orthorhombic K2RuO4 (Pnma) / r²SCAN shifted to the HSE06 gap / refractive index at long wavelengths: 1.87 / electronic permittivity: 3.48 / refractive index at 589 nm: 1.95 / birefringence at long wavelengths: 0.061 / birefringence at 589 nm: 0.069 / onset of direct absorption at 1 per μm: 2.69 eV
hexagonal CaMgIn (P63/mmc) / r2SCAN / mean Bader basin volume (Ca): 16.1 Å³ / mean Bader basin volume (Mg): 11.6 Å³ / mean Bader basin volume (In): 52.9 Å³
cubic ScTiIrCu (F-43m) / r2SCAN / interband ε2 (3 eV): 8.7 / interband ε2 (5 eV): 13
BaRh2Ge2 (Fddd) / r2SCAN / mean interband ε2 from 800 to 2500 nm: 26